| Crystal | Space group | System | Theory | Remark | Result |
|---|---|---|---|---|---|
| NaFeAs | - | (100) film, about 14 Å thick (on the ordered crystal's own axes), with Pb for the outermost As | r²SCAN+rVV10 | doubtful: the cells may be in different spin or electronic states, so their differences needn't come from the stated change | density of states N(E) averaged over approximately E<sub>F</sub> ± 0.2 eV 0.415 states/eV per atom; DOS spin polarization near E<sub>F</sub> -3.55 %; maximum atom-resolved spin moment 2.968 μB |
| BiInIr | F-43m, no. 216 | - | PBEsol | - | density of states N(E) averaged over approximately E<sub>F</sub> ± 0.2 eV 0.460 states/eV per atom; mean Fermi speed 6.877 10⁵ m/s |